PBEsol ΔSCF on r2SCAN geometries run on metal-insulator-metal stack of monoclinic (010) HfO2 with (001) TiN electrodes, Ti atom (bonded to 4 N at 2.00 to 2.09 Å, 1 F at 2.27 Å and 1 O at 2.29 Å; bonded to the added F; in the electrode's outer plane) at F on N's site (in the electrode's outer plane) in a stack (remark: atoms' shifts narrowly missed their lab check; one small model of the interface; the stack has a lower, rebuilt form) finished: Ti 2p core-level shift (CLS) referenced to the same atom in the defect-free cell = -0.15 eV, initial-state term of ΔE_B(Ti 2p) relative to the same atom in the defect-free model = -0.11 eV, final-state term of ΔE_B(Ti 2p) relative to the same atom in the defect-free model = -0.04 eV
r2SCAN ΔSCF run on HfSiO4 [I4_1/amd, no. 141], Ti_Hf-V_O associate, charge 0, atom: Ti with 7 O at 2.02 to 2.24 Å, part of the defect (remark: such values missed their lab check, which had only other elements; less sure, as charge may have moved towards the hole) finished: Ti 2p XPS chemical shift vs. Ti on the Hf site (q = 0) = -1.03 eV, final-state relaxation contribution to the Ti 2p BE shift (reference: Ti on the Hf sublattice at charge 0) = -0.36 eV